r2SCAN+rVV10 gives the reaction La-O + H2 → La-H + H-O of one molecule with one La-O bond in LaAlO3 (amorphous) (at one 2.4 Å bond picked for a low transition state, with the attacked La bonded to 7 O, and the leaving O to 1 Al and 2 La at angles of 102° and 125° to the bond, at the transition state) (remark: a learned potential made the glass) a distance from the attacked La to the leaving O of 3.10 Å, a distance from the attacked La to the molecule's attacking H of 2.54 Å, a distance from the molecule's attacking H to the transferred H of 0.84 Å and a distance from the leaving O to the transferred H of 1.49 Å.
DFT-r2SCAN gives an O atom (bonded to 1 In and 2 Ga; 3.66 Å from the defect) at an O vacancy (charge 0; the missing O was bonded to 1 In and 2 Ga; nearest metals Ga at 1.6 Å, Ga at 2.1 Å, In at 2.2 Å, Ga at 3.0 Å and Ga at 3.3 Å) in amorphous In-Ga mixed oxide with a molar In-to-Ga ratio of 1:5 (remark: such values missed their lab check; a learned potential made the glass) a quadrupole coupling C_Q of ¹⁷O of 5.29 MHz and a field-gradient asymmetry η of 0.14.
DFT-r2SCAN predicts that a regular Si-O bond near the interface of Si4O5N2 on Si(001) (1.3 Å into the Si from interface 2, total charge 0, reaction: Si-O + H2 → Si-H + H-O) (remark: one path at one site in one model; only H's modes are counted; not checked against measurements) has a zero-point correction to the forward barrier (with hydrogen) of -0.044 eV, a zero-point correction to the forward barrier (with deuterium) of -0.031 eV, a zero-point correction to the reverse barrier (with hydrogen) of -0.152 eV, a zero-point correction to the reverse barrier (with deuterium) of -0.107 eV, a zero-point correction to the reaction energy (with hydrogen) of 0.108 eV and a zero-point correction to the reaction energy (with deuterium) of 0.077 eV.
DFT-r2SCAN gives oxygen-site fluorine adjacent to oxygen-site fluorine in periclase (MgO) (net charge 0 e) (remark: such values missed their lab check, which had only other elements; the frozen core may make Mg's shifts 10 to 20% too large) an initial-state Mg 2p binding-energy shift from the perfect crystal (mean over 2 atoms 1.5 Å from the defect's centre) of -0.29 eV, an initial-state Mg 2p binding-energy shift from the perfect crystal (mean over 2 atoms 2.5 Å from the defect's centre) of 0.30 eV, an initial-state Mg 2p binding-energy shift from the perfect crystal (mean over 2 atoms 2.7 Å from the defect's centre) of 0.28 eV and an initial-state Mg 2p binding-energy shift from the perfect crystal (mean over 4 atoms 3.5 Å from the defect's centre) of 0.09 eV.
DD-PBE0 on HSE06 geometries gives Al on Ga's site next to Mg on Ga's site in wurtzite GaN (P63mc) (charge 0, spin 1/2, about C1 symmetry, nucleus: Mg with 4 N at 2.04 to 2.05 Å, part of the defect, 2.05 Å from the atom with the most spin) (remark: may not be the lowest state of this charge; not fully relaxed; the cell is far too small for this state; the isotropic part lacks core polarization) an isotropic ²⁵Mg hyperfine coupling a of 1.75 MHz and an axial ²⁵Mg hyperfine coupling b (A∥ = a + 2b) of -0.17 MHz.
LAK ΔSCF on r2SCAN geometries predicts that an O atom (neighbours Zn at 2.02 Å (which has 5 O), In at 2.11 Å (5 O), In at 2.19 Å (5 O), In at 2.21 Å (5 O); 2.55 Å from the defect) at an O vacancy holding two H (charge 0; as two H on metals; the missing O was bonded to 4 In; nearest metals In at 2.1 Å, In at 2.2 Å, In at 2.5 Å, In at 2.5 Å and Ga at 3.6 Å) in amorphous 3:1:2 indium-gallium-zinc oxide (remark: not checked against measurements; a learned potential made the glass) has a core-level O 1s binding-energy shift (relative to its element's mean in the defect-free film) of 0.13 eV.
HSE06 ΔSCF on r2SCAN geometries predicts that yttrium-site germanium adjacent to an yttrium-site vacancy in cubic Y2O3 (charge -2, on the Y site with 6 O at 2.28 Å and the Y site with 6 O at 2.25 to 2.33 Å, atom: O with 1 Ge at 1.80 Å and 2 Y at 2.28 to 2.36 Å, 1.8 Å from the defect) (remark: such values missed their lab check) has a core-level O 1s binding-energy shift (relative to the perfect crystal) of 0.27 eV.
optB88-vdW//rev-vdW-DF2 gives EtCpH on Rh(100) (EtCpH: 1-ethylcyclopentadiene) (remark: the same calculation in rev-vdW-DF2 missed its lab check) an adsorption energy (negative if bound) of -2.60 eV and a formation energy (against CH4(g) and H2(g)) of 4.48 eV.
r2SCAN ΔSCF on r2SCAN+rVV10 geometries predicts that an N atom (bonded to 2 C and Ta) of intact adsorbed Ta(NtBu)(NEt2)3 on bare (001) surface of C54-TiSi2 (coverage = 0.64/nm2) (remark: not checked against measurements; the thin slab distorts; the surface is metastable, as it has a lower form; partly dissociated, with a bond stretched by over 18%; at best metastable, as a reacted form is lower; a bond of the surface opens) has an initial-state part of the N 1s shift (relative to N bonded to 2 C and Ta in gaseous Ta(NtBu)(NEt2)3, after adding the adsorbate-free surface's work function) of 0.88 eV.
rev-vdW-DF2 gives the band of the wag of H bonded to Ru and Si (the higher in wavenumber of 2 such; one mode per cell) at the reacting site before the step Cl* + SiH3* → SiH3Cl (earlier: SiH3Cl dissociates at its bond to Cl) on pristine Ru(0001) slab (simulation cell of 1.0 nm²) (remark: not checked against measurements) an infrared intensity (per cell, field normal to the surface) of 0.2 km/mol.
TASK on r2SCAN geometries gives 3C-SiC:Zn (F-43m, [Zn] = 3.0×10²¹ cm⁻³, 6.25% of Si sites) (periodic neutral impurities, r2SCAN lattice of the undoped host, spin-orbit coupling neglected) (remark: not checked against measurements; its carriers are neither clearly free nor bound; the valence band edge is ill-defined) a theoretical mean energy of the minority-spin impurity band in the gap (above the valence band edge) of 0.30 eV, a theoretical bottom of the minority-spin impurity band in the gap (above the valence band edge) of -0.01 eV, a theoretical top of the minority-spin impurity band in the gap (above the valence band edge) of 0.59 eV, a filling of the minority-spin impurity band in the gap of 33 %, a share on Zn of the minority-spin impurity band in the gap of 16 % and a share on Zn's neighbors of the minority-spin impurity band in the gap of 40 %.
r2SCAN+rVV10 predicts that a freestanding HfO2 membrane with (100) faces and 6 cation layers, derived from the polar oIII polymorph (Pca2_1) (c-axis polarization, clean 1×2 cell, 1 substitutional Ta on Hf and 1 substitutional N on O per 51 Å² cell, dopants in the second layer of cations) (remark: not checked against measurements; the doped film is only metastable) has a shortest distance from Ta to N of 1.95 Å and a mean change in the bond vectors far from the dopants of 0.01 Å.